Simulation summary

r2SCAN predicts that tetragonal Mg2Ni3Pd3N2 (P4mm) has a N(E) within ~0.2 eV of E_F of 0.603 states/eV per atom.
rev-vdW-DF2 gives Hf4WSi5 (R-3m) (remark: doubtful) a N(E) within ~0.2 eV of E_F of 0.262 states/eV per atom.
PBE gives tetragonal ordered Sn0.5Ge0.5 (I-4m2) (under uniaxial strain of +1.2% in the [110] direction) a N(E) within ~0.2 eV of E_F of 0.463 states/eV per atom, an average Fermi velocity of 12.04 10⁵ m/s and a σ (uniaxial, tension positive) of 1.244 GPa.
PBE predicts that trigonal Co2NBr (P3m1) (remark: doubtful) has a N(E) within ~0.2 eV of E_F of 0.877 states/eV per atom, an average Fermi velocity of 1.771 10⁵ m/s, a spin polarisation near the Fermi level of -8.91 % and a highest spin magnetic moment among all atomic sites of 1.636 μ_B.
PBEsol predicts that trigonal FeVC (P3m1) (under uniaxial strain of +1.6% in the [0001] direction) has a N(E) within ~0.2 eV of E_F of 0.935 states/eV per atom, an average Fermi velocity of 2.331 10⁵ m/s, a spin polarisation near the Fermi level of 15.52 %, a highest spin magnetic moment among all atomic sites of 0.981 μ_B and a ΔE vs. the undeformed cell of 2.194 meV/atom.
r2SCAN gives hexagonal ZrMoN2 (P63/mmc) a N(E) within ~0.2 eV of E_F of 0.236 states/eV per atom.
PBE gives monoclinic MoTi3Si4 (Pm) a N(E) within ~0.2 eV of E_F of 0.587 states/eV per atom.
PBE predicts that tetragonal Cd2Ta3Sc3 (P-4m2) ((100) plane strained biaxially by -1%) has a N(E) within ~0.2 eV of E_F of 0.768 states/eV per atom, a ΔE vs. the undeformed cell of 2.041 meV/atom and an average in-plane stress (tensile positive) of -1.510 GPa.
PBEsol gives tetragonal Ni2SrAs2 (I4/mmm) ((001) plane strained biaxially by +1%) a N(E) within ~0.2 eV of E_F of 0.597 states/eV per atom.
PBEsol+D3(BJ) predicts that tetragonal ordered Zn0.5Hg0.5Te (P4/mmm) has a N(E) within ~0.2 eV of E_F of 0.440 states/eV per atom and an average Fermi velocity of 7.991 10⁵ m/s.
LDA predicts that cubic SnSc3C (Pm-3m) has a N(E) within ~0.2 eV of E_F of 0.489 states/eV per atom.
revPBE gives monoclinic WTiGe2Si2 (C2) a N(E) within ~0.2 eV of E_F of 0.404 states/eV per atom.
r2SCAN predicts that tetragonal In2NAs (P-4m2) has a N(E) within ~0.2 eV of E_F of 0.107 states/eV per atom.
PBEsol+SOC predicts that trigonal GeTaCSn (P3m1) has a N(E) within ~0.2 eV of E_F of 0.470 states/eV per atom and an average Fermi velocity of 4.387 10⁵ m/s.
r2SCAN gives W2Si3Ge (Amm2) (+0.8% biaxial strain in the (001) plane) a N(E) within ~0.2 eV of E_F of 0.085 states/eV per atom, a ΔE vs. the undeformed cell of 2.694 meV/atom and an average in-plane stress (tensile positive) of 3.939 GPa.
PBE predicts that TiNbCAl (R3m) (on the lattice of TiNbCSi) has a N(E) within ~0.2 eV of E_F of 0.353 states/eV per atom and an average Fermi velocity of 3.324 10⁵ m/s.
PBEsol predicts that B8 AlP has a N(E) within ~0.2 eV of E_F of 0.168 states/eV per atom and an average Fermi velocity of 5.828 10⁵ m/s.
PBE predicts that Fe2IrNi5 (I4/mmm) (at 4 GPa) (remark: doubtful) has a N(E) within ~0.2 eV of E_F of 0.808 states/eV per atom.
WC predicts that tetragonal VRuLa2O6 (P4/mmm) (under 5 GPa pressure) (remark: doubtful) has a N(E) within ~0.2 eV of E_F of 0.498 states/eV per atom and a highest spin magnetic moment among all atomic sites of 1.203 μ_B.
vdW-DF-cx gives orthorhombic Mo4V (Fmmm) a N(E) within ~0.2 eV of E_F of 0.552 states/eV per atom.
r²SCAN+rVV10 predicts that monoclinic BiAlPd2V4 (Cm) has a N(E) within ~0.2 eV of E_F of 0.848 states/eV per atom.
PBEsol gives monoclinic BiBaO3 (C2/m) a N(E) within ~0.2 eV of E_F of 0.069 states/eV per atom.
PBEsol predicts that monoclinic TiGeSi (C2/c) has a N(E) within ~0.2 eV of E_F of 0.363 states/eV per atom.
PBEsol predicts that an isolated sheet of WNbS4 has a N(E) within ~0.2 eV of E_F of 0.453 states/eV per atom.